Simulation summary

With r2SCAN+U, we obtain for Ca2MnNb2O8 (C2/c) a minimum Nb–O interatomic distance of 1.85 Å, a minimum Mn–O interatomic distance of 2.14 Å and a minimum Ca–O interatomic distance of 2.22 Å.
With r2SCAN+U, we obtain for NbCe<sub>4</sub>O<sub>10</sub> (#166) a minimum Nb–O interatomic distance of 1.96 Å and a minimum Ce–O interatomic distance of 2.33 Å.